Simulation summary

Fe2Pt5 [C2/c]
functional: r2SCAN
largest atom-resolved magnetic moment: 3.44 Bohr magnetons
magnetization: 0.96 T
magnitude of the spin polarization at the Fermi level: 57 %
min(E_non-FM) − E_FM: 52 meV per magnetic atom

Fe₃₁RhPd₃₂ [I4/mmm]
functional: r2SCAN
largest atom-resolved magnetic moment: 3.31 Bohr magnetons
magnetization: 1.46 T
magnitude of the spin polarization at the Fermi level: 56 %
min(E_non-FM) − E_FM: 16 meV per magnetic atom

La₄ON₂ [R3̄m]
functional: r2SCAN+rVV10
remark: the magnetic order is undecided
largest atom-resolved magnetic moment: 0.10 Bohr magnetons
magnetization: 0.07 T
magnitude of the spin polarization at the Fermi level: 25 %

Sc₅Cu₂ [I4/mmm]
functional: r2SCAN
largest atom-resolved magnetic moment: 0.63 Bohr magnetons
magnetization: 0.09 T
magnitude of the spin polarization at the Fermi level: 22 %
min(E_non-FM) − E_FM: 10 meV per magnetic atom